r²SCAN+rVV10 gives initially bare tetragonal SrTiO3(001), TiO2-ended, after replacing 7.4 O per nm² by S (simulation cell with a 1.21 nm² cross-section parallel to the surface) (remark: a rebuilt layer, which a real surface needn't reach) a valence band maximum of the slab's upper half relative to vacuum of -6.27 eV and a lowest empty level of the top half of the slab, measured from vacuum of -5.01 eV.